First-principles data

Calculations on monoclinic ordered Cd0.5Hg0.5Te [P2, monoclinic] (1/1 superlattice) with DFT-PBE yield an average distance d_avg from Hg to the 2 nearest atoms of 2.795 Å and an average distance d_avg from Cd to the 2 nearest atoms of 2.829 Å.